Calculated properties

| compound | theory | Ag-C distance (centre to ligand) [Å] | intrinsic atomic orbital charge on the central Ag [e] | Bader charge on the central Ag [e] |
|---|---|---|---|---|
| gaseous AgEt | PBE0-D3(BJ) | 2.109 | 0.26 | 0.16 |